Formula; System; Functional; Remark; Piezoelectric strain constant d33 [pm/V]; Piezoelectric strain constant d31 [pm/V]; Piezoelectric strain constant d15 [pm/V]; d33,f (clamped film, along c) [pm/V]
wurtzite GaN with Ca on 12.5% of the cation sites and Si on 12.5% of the cation sites; stress-free, one quasi-random Ga36Ca6Si6N48 cell, single domain; HSE06; the same calculation in r2SCAN+rVV10 missed its lab check; 3.6; -1.7; -3.6; 2.56